Calculated properties

YCuIn [P-62m, #189], (10-10) slab, 19.3 Å film by DFT-PBEsol (remark: doubtful) → N(E) within ~0.2 eV of E_F 0.625 states/eV per atom
La4Zn3Ga [R-3m, #166], (11-20) slab, 7.8 Å film by hybrid DFT (HSE06) → N(E) within ~0.2 eV of E_F 0.596 states/eV per atom
TaWSi, (010) film, about 9 Å thick ({100} on the underlying tetragonal axes), with Zr for the outermost Ta by DFT-PBEsol → N(E) within ~0.2 eV of E_F 0.880 states/eV per atom
HfZrSn [P-62m], (10-10) surface, 6.7 Å film by TM → N(E) within ~0.2 eV of E_F 1.435 states/eV per atom
CaGe3 [I4/mmm], (101) surface, 12.6 Å film by DFT-PBEsol → N(E) within ~0.2 eV of E_F 0.427 states/eV per atom
Au4Cu [I4/m] by hybrid DFT (HSE06) → N(E) within ~0.2 eV of E_F 0.228 states/eV per atom
In3Ga4Ge2 [P-62m, #189], (10-10) slab, 18.8 Å film by DFT-PBEsol → N(E) within ~0.2 eV of E_F 0.423 states/eV per atom
AgIn8 [I4/mmm] by BLYP → N(E) within ~0.2 eV of E_F 0.464 states/eV per atom
Zr2Pt2Ga [C2/c, #15], (100) slab, 13.3 Å film by DFT (r2SCAN) → N(E) within ~0.2 eV of E_F 0.698 states/eV per atom
MgZrZn2, (110)-oriented slab, about 12 Å thick, with Ag for the outermost Mg by HSE12s → N(E) within ~0.2 eV of E_F 0.490 states/eV per atom
Ir2Co [C2/m, #12], (100) slab, 9.3 Å film by DFT-PBEsol → N(E) within ~0.2 eV of E_F 1.442 states/eV per atom, spin polarization ratio near the Fermi energy -13.58 %, largest single-site spin moment (m_max) 1.482 μ_B
Sc5As4Se [Immm, #71], (010) slab, 10.8 Å film by DFT (r2SCAN) → N(E) within ~0.2 eV of E_F 0.235 states/eV per atom
Ta2W4Mo [Cm, #8], (010) slab, 6.7 Å film by DFT-PBEsol → N(E) within ~0.2 eV of E_F 0.985 states/eV per atom
La2SnSe5, (100) film, about 12 Å thick (on the ordered crystal's own axes), with Te for the outermost Se by DFT-PBEsol → N(E) within ~0.2 eV of E_F 0.129 states/eV per atom
ZrMnPt2, (100)-oriented slab, about 8 Å thick by DFT (r2SCAN) → N(E) within ~0.2 eV of E_F 0.540 states/eV per atom, spin polarization ratio near the Fermi energy -22.77 %, largest single-site spin moment (m_max) 4.390 μ_B
In3Se2S2 [C2/m, #12] by MS-B86bl → N(E) within ~0.2 eV of E_F 0.186 states/eV per atom